Task: estimate the r2SCAN+rVV10 result for H2 adsorbed on a full inhibitor layer of aniline (bound by aniline → C6H6N* + ½ H2; 2.7 per nm²) on bare W(110) (1.48 nm² cell).
Answer: closest H···C contact, H of the molecule to C of the surface 2.76 Å and net Bader charge of the adsorbed molecule 0.00 e